Computed values

compound	symmetry	system	method	remark	result
Cs2CdGeSe4	C2/c	-	r²SCAN+rVV10	-	ρ 4.70 g/cm³; formation energy ΔEcp relative to the most competing phases -3 meV atom⁻¹; E_coh 3.21 eV/atom
NaSn2N2	R-3m	-	r²SCAN+rVV10	-	lowest of the three principal plasma energies 1.53 eV; ωp,mid/ωp,max (principal values) 1; solar absorptance of a flat surface 63 %; visible light transmittance of a film 10 nm thick 45 %; −ε′/ε″ (1064 nm) 0.00; reflectance at 1064 nm 55 %
α-magnesium dihydride	P4_2/mnm	-	an optimally tuned hybrid	-	calculated bandgap energy 6.31 eV
LiAg2Sb	I4/mmm	-	r²SCAN	-	rigidity modulus 18 GPa; tensile modulus 49 GPa
Sc3InO6	Ibca	-	HSE06	-	calculated lowest direct bandgap 4.99 eV
RbRh2As2	I4/mmm	-	r²SCAN	-	line resistivity at 8 nm linewidth and 300 K (square cross-section, r2SCAN) 32.3 μΩ cm
GdBiTi2O7	P21	temperature: 300	r²SCAN+U	without scattering by spins	lattice thermal conductivity along the most conductive direction at 300 K (BTE, r2SCAN+U) 2.10 W/mK; average κL at 300 K without isotope scattering (r2SCAN+U, phonon BTE) 1.61 W/mK; κph,a (300 K, r2SCAN+U BTE) 2.10 W/mK; lattice contribution to the thermal conductivity along b at 300 K (Peierls–Boltzmann equation, r2SCAN with a Hubbard U correction) 1.54 W/mK; κph ∥ c (300 K, BTE, r2SCAN with Hubbard U) 1.20 W/mK
PrBO3	P-1	-	first-order quasi-harmonic phonons in HSE06 (with r²SCAN's k-mesh correction)	-	quasi-harmonic atomic volume at 300 K (HSE06) 12.91 Å3/atom; fraction of the positive contribution to thermal expansion canceled by modes with negative Grüneisen parameters at 300 K (HSE06) 1 %
Mg3VO4	Pm-3m	temperature: 300	Boltzmann equation in PET-OMat, on a structure that the potential relaxed and DFT didn't	without scattering by spins	lattice thermal conductivity along the b axis at 300 K from the Boltzmann transport equation with a machine-learning potential 26.89 W/mK; c-axis κ_lat at 300 K from Boltzmann transport with a machine-learned force field 26.89 W/mK
Pd2Ag11Zn7	P4/mmm	(115) surface	GGA-PBEsol	-	specific surface energy 1.08 J m-2
Ag2Pd3O9	Immm	-	r²SCAN	-	V/N 11.5 Å3/atom
ZnIn3SnP5	C222	temperature: 300	Boltzmann equation in PET-MAD, on a structure that the potential relaxed and DFT didn't	-	phonon MFP at 50% of cumulative κL at 300 K from the Boltzmann transport equation with an MLIP 347.6 nm; a-axis lattice thermal conductivity at 300 K (BTE, machine-learned potential) 25.88 W/mK; lattice thermal conductivity along the b axis at 300 K from the Boltzmann transport equation with a machine-learning potential 31.05 W/mK; c-axis κ_lat at 300 K from Boltzmann transport with a machine-learned force field 30.47 W/mK